First-principles data

Q: What does HSE06+D3(BJ) give for a freestanding sheet of TaPdTe5 (Cmcm, No. 63) (2 layers)?
A: The E_vac − E_F is 4.84 eV.

Task: estimate the r2SCAN result for a (0001)-oriented film of Mn2Ga2Si (about 10 Å thick (on the ordered crystal's own axes), with In for the outermost Ga) (remark: doubtful).
Answer: E_vac − E_F 4.23 eV

Q: What does rev-vdW-DF2 give for the (110) surface of Ca4Mg (I4/m) (6.8 Å film)?
A: The E_vac − E_F is 3.06 eV.

Q: What does HSE06 give for a Co2Pt(110) slab (I4/mmm, No. 139) (9.3 Å film)?
A: The E_vac − E_F is 4.49 eV.

Task: estimate the r2SCAN result for a TiFeP(001) slab (Pnma, No. 62) (10.1 Å film) (remark: doubtful).
Answer: E_vac − E_F 3.83 eV

Q: What does r²SCAN+D3(BJ)-ATM give for the (10-11) surface of Y3Se2 (R-3c) (5.7 Å film)?
A: The E_vac − E_F is 2.96 eV.

Q: What does rMS-RPBEl give for a BaMnRuP2(100) slab (I-4m2, No. 119) (7.8 Å film)?
A: The E_vac − E_F is 3.58 eV.

Q: What does TASK give for the (100) surface of Hf2In5 (P4/mbm) (5.1 Å film)?
A: The E_vac − E_F is 4.08 eV.

Q: What does HSE06 give for a Mg2Au3Ag3(010) slab (Immm, No. 71) (9.6 Å film) (remark: doubtful)?
A: The E_vac − E_F is 4.26 eV.

Task: estimate the PBEsol result for a MgNiO3(100) slab (Pnma, No. 62) (7.7 Å film).
Answer: E_vac − E_F 6.16 eV

Q: What does r2SCAN give for a Ca3Pd2Au(110) slab (P4/mmm, No. 123) (7.4 Å film)?
A: The E_vac − E_F is 3.13 eV.

Q: What does HSE06 give for the (100) surface of Zr2Sn (P4/nmm) (6.1 Å film)?
A: The E_vac − E_F is 3.48 eV.

Task: estimate the r²SCAN+rVV10 result for a Zr2Fe3Si(10-10) slab (P63/mmc, No. 194) (8.5 Å film).
Answer: E_vac − E_F 3.96 eV

Q: What does PBEsol give for a (110)-oriented film of PtPdCu2 (about 8 Å thick, with Au for the outermost Cu)?
A: The E_vac − E_F is 5.50 eV.

Q: What does LDA give for a CrAl(100) slab (P4/nmm, No. 129) (11.9 Å film)?
A: The E_vac − E_F is 4.17 eV.

Task: estimate the r2SCAN result for a MgYbGa4(11-20) slab (P-6m2, No. 187) (10.9 Å film).
Answer: E_vac − E_F 4.06 eV

Q: What does HISS give for the (010) surface of NbCoB2 (Pnma) (4.7 Å film)?
A: The E_vac − E_F is 4.56 eV.

Q: What does r2SCAN give for a Co3Al(11-20) slab (P-6m2, No. 187) (7.7 Å film)?
A: The E_vac − E_F is 4.33 eV.

Task: estimate the mBEEF result for a PuRu(110) slab (Pm-3m, No. 221) (9.4 Å film) (remark: doubtful).
Answer: E_vac − E_F 3.07 eV

Task: estimate the r2SCAN result for the (100) surface of ZrFeNiSi2 (I-4m2) (7.4 Å film).
Answer: E_vac − E_F 4.46 eV

Q: What does SCAN+rVV10 give for a freestanding sheet of Ta2Te3 (P21/m, No. 11) (2 layers)?
A: The E_vac − E_F is 4.46 eV.

Q: What does PBEsol give for a Sc5GeS4(110) slab (I4/m, No. 87) (11.7 Å film)?
A: The E_vac − E_F is 2.78 eV.

Task: estimate the PBEsol result for a ZnHfN2(10-10) slab (R-3m, No. 166) (9.5 Å film).
Answer: E_vac − E_F 4.54 eV

Task: estimate the r²SCAN+SOC result for a Ca4Pt3(10-11) slab (R-3m, No. 166) (12.4 Å film).
Answer: E_vac − E_F 2.62 eV

Task: estimate the HSE06 result for the (10-10) surface of Ca5ZnPb3 (P63/mcm) (8.1 Å film).
Answer: E_vac − E_F 4.01 eV

Task: estimate the PBEsol result for a sheet of HfTi2Te6.
Answer: E_vac − E_F 4.82 eV

Q: What does PBEsol give for the (100) surface of YbNi2B2C (I4/mmm) (6.9 Å film)?
A: The E_vac − E_F is 4.13 eV.

Q: What does PBEsol give for a MgLaAu2Zn2(11-20) slab (P-3m1, No. 164) (6.7 Å film)?
A: The E_vac − E_F is 3.98 eV.

Task: estimate the LDA result for the (0001) surface of Ca2IrZn6 (P-3m1) (11.9 Å film).
Answer: E_vac − E_F 3.18 eV

Q: What does r2SCAN give for the (010) surface of YPt2In (P21/m) (6.5 Å film)?
A: The E_vac − E_F is 3.96 eV.

Q: What does PBEsol give for Fe substituting for Mn in a sheet of MnS2 (8.33% Fe)?
A: The E_vac − E_F is 5.67 eV.

Task: estimate the HSE06 result for an AuIn2Sn2Sb(11-20) slab (R-3m, No. 166) (10.8 Å film).
Answer: E_vac − E_F 4.19 eV